DFT results

gaseous Al(OH)(Me-amd)2, name: bis(N,N'-dimethylacetamidinato)(hydroxo)aluminium / ωB97X-D3(BJ) / max. bond angle N-Al-O 122 degrees